* Zn₂CdBeTe₄ (P4̄m2): DFT-PBEsol volume 27.8 Å³/atom